DFT results

When a chlorine-on-selenium substitution in lanthanum platinum selenide La<sub>2</sub>PtSe (space group R-3m) (1/7 substitution) is calculated with DFT (r2SCAN), the a-axis length is 4.216 Å, the c is 22.39 Å, the average bond length at the dopant site (6 nearest neighbors) is 3.227 Å and the lattice volume change on a per-atom basis is 0.204 %.

When Ba6IrPt (space group R-3) is calculated with DFT (r2SCAN), the E<sub>form</sub> is -0.37 eV/atom.

We ran DFT (PBEsol) on AgScSrSeTe<sub>2</sub> (space group Cmcm) and found that its E<sub>form</sub> is -1.21 eV/atom.

When Nb substituting for W in WN2 (space group Fd-3m) (1 in 8) is calculated with DFT (LDA) (remark: doubtful), the M<sub>tot</sub> per cell is 0.002 μ_B and the maximum local spin moment is 0.000 μ_B.

When ThCuPO (space group P4/nmm) is calculated with HSE12s+SOC, the calculated VBM–CBM gap is 0.00 eV.

We ran DFT (PBEsol) on the strontium calcium tin oxide Sr<sub>3</sub>CaSn<sub>2</sub>O<sub>8</sub> (space group Amm2) and found that its m<sub>e</sub>* is 0.35 m_e.

We ran DFT (r2SCAN) on the (11-20) face of Sr-Y-Zn-Ga compound SrYZn<sub>2</sub>Ga<sub>2</sub> (space group P-3m1) (4.4 Å thick film) and found that its mean nearest-neighbour distance is 2.727 Å, its film thickness (nucleus to nucleus) is 3.176 Å and its minimum distance between any two atoms is 2.505 Å.

When Ba2TiSnO6 (space group Fm-3m) is calculated with rigid-ion Morse (force field), the mean atomic volume is 13.4 Å^3/atom.

When a neutral oxygen vacancy defect (next to 3 Ca and 3 V) in calcium vanadium oxide Ca<sub>2</sub>VO<sub>3</sub> (space group C2/m) (calculated in a cell of 48 atoms) is calculated with PBEsol+DMFT, the largest lasting magnetic moment of any d shell in the paramagnetic regime is 2.983 μ_B and the largest equal-time local magnetic moment of any d shell is 3.090 μ_B.

When the (100) surface of LaPdGe2Si (space group I4mm) (6.7 Å film) is calculated with hybrid DFT (HSE06) (remark: doubtful: it includes the strain energy of another functional's geometry), the surface formation energy is 0.94 J/m2.

When an arsenic-on-nitrogen substitution in Y<sub>3</sub>NO<sub>3</sub> (space group R-3m) (1/4 substitution) is calculated with hybrid DFT (HSE06), the calculated largest energy gap near the Fermi level is 2.475 eV and the calculated electronic gap between occupied and empty levels is 2.475 eV.

We ran DFT (PBEsol) on the (10-10) surface of La3Bi2Se (space group P-3m1) (15.7 Å film) and found that its DOS near E<sub>F</sub> (about ±0.2 eV) is 0.521 states/eV per atom.

When a (110)-oriented BeGeSb<sub>2</sub> surface (space group I-42d) (10.3 Å thick film) is calculated with DFT (r2SCAN), the surface formation energy is 0.77 J/m2.

When MnCu<sub>2</sub>SiS<sub>4</sub> (space group I-42m) is calculated with DFT (PBEsol), the E<sub>form</sub> is -0.52 eV/atom.

When a neutral aluminum-on-rhodium antisite (site 1 of 2) in Rh-Cu-Al compound Rh<sub>3</sub>CuAl<sub>4</sub> (space group Pmmm) (32-atom host supercell, chemical potentials taken from the elemental phases) is calculated with DFT (PBEsol), the formation energy E<sub>f</sub> is 2.44 eV.

We ran HISS on a neutral aluminum self-interstitial in La-Fe-Al compound LaFeAl<sub>11</sub> (space group P-1) (calculated in a cell of 26 atoms) and found that its DOS near E<sub>F</sub> (about ±0.4 eV) is 0.349 states/eV per atom.

We ran PET-OMAD-S (machine-learned potential) on a germanium-on-silicon substitution (site 2 of 3) in vanadium nickel silicide VNi<sub>2</sub>Si<sub>3</sub> (space group R3m) (1/12 substitution) and found that its substitutional energy is 0.45 eV.

When a cadmium-on-copper substitution in lithium copper silicide LiCu<sub>2</sub>Si (space group Fm-3m) (1/16 substitution) is calculated with r²SCAN+rVV10 (remark: doubtful), the substitutional energy is 1.20 eV.

We ran r²SCAN+rVV10 on a (110)-oriented FeLiSi<sub>2</sub>O<sub>6</sub> pyroxene surface (space group C2/c) (12.6 Å thick film) (remark: not the ground state) and found that its electron affinity χ is 5.48 eV.

We ran hybrid DFT (HSE06) on the lanthanum copper oxide LaCuO<sub>2</sub> (space group P6<sub>3</sub>/mmc) and found that its a-axis length is 3.830 Å and its c is 11.39 Å.

We ran DFT (PBEsol) on AgCuB<sub>2</sub>Se<sub>4</sub> (space group I-4) and found that its mean electronic dielectric constant ε<sub>∞</sub> is 9.764 and its polarization-averaged long-wavelength refractive index is 3.125.

We ran DFT (r2SCAN) on the titanium telluride Ti<sub>2</sub>Te<sub>3</sub> (space group C2/m) and found that its E<sub>form</sub> is -0.82 eV/atom.

We ran HSE06+D3 on Ga<sub>6</sub>In<sub>2</sub>Se<sub>7</sub>S (space group Cm) and found that its mean atomic volume is 26.0 Å^3/atom.

When a tellurium-on-antimony substitution (site 3 of 3) in AlGa<sub>6</sub>AsSb<sub>6</sub> (space group Imm2) (1/12 substitution) is calculated with DFT (r2SCAN) (remark: doubtful), the substitutional energy is 0.45 eV.

We ran DFT (PBEsol) on a phosphorus-on-sulfur substitution (site 4 of 7) in cadmium zinc sulfide CdZn<sub>6</sub>S<sub>7</sub> (space group R3m) (1/21 substitution) and found that its substitutional energy is 2.42 eV.

When As substituting for Se (site 1 of 2) in Tl2Hg3Se4 (space group C2/c) (1 in 16) is calculated with DFT (PBEsol), the substitutional energy is 1.33 eV.

We ran hybrid DFT (HSE06) on Sc3O (space group R-3c) and found that its DOS near E<sub>F</sub> (about ±0.2 eV) is 0.818 states/eV per atom.

When the magnesium titanium indium nitride MgTi<sub>4</sub>InN<sub>2</sub> (space group P-6m2) is calculated with HISS, the DOS near E<sub>F</sub> (about ±0.2 eV) is 0.400 states/eV per atom.

When a neutral bismuth vacancy defect in strontium bismuth antimonide Sr<sub>4</sub>Bi<sub>2</sub>Sb (space group I-42d) (calculated in a cell of 28 atoms) is calculated with r²SCAN+SOC, the DOS near E<sub>F</sub> (about ±0.4 eV) is 0.328 states/eV per atom.

When a neutral tin vacancy defect (6-fold site) in tin phosphide Sn<sub>3</sub>P<sub>4</sub> (space group R-3m) (calculated in a cell of 28 atoms) is calculated with hybrid DFT (HSE06), the DOS near E<sub>F</sub> (about ±0.4 eV) is 0.338 states/eV per atom.

When ZrSc3Co8Al4 (space group Pm-3m) is calculated with HSE12s (remark: doubtful), the spin polarization near E<sub>F</sub> is -25.13 %.

When a neutral molybdenum vacancy defect (site 6 of 6) in Ti-Nb-Mo compound TiNbMo<sub>14</sub> (space group Cmmm) (calculated in a cell of 32 atoms) is calculated with DFT (PBEsol), the DOS near E<sub>F</sub> (about ±0.4 eV) is 0.643 states/eV per atom.